DFT results

* amorphous InGaZnO4 of low density (4.75 g/cm³), O atom (bonded to 3 In at 2.08 to 2.11 Å), defect-free, quenched sample 6: r2SCAN (remark: such values missed their lab check; a learned potential made the glass) C_Q(¹⁷O) 4.30 MHz, electric-field-gradient (EFG) asymmetry η 0.18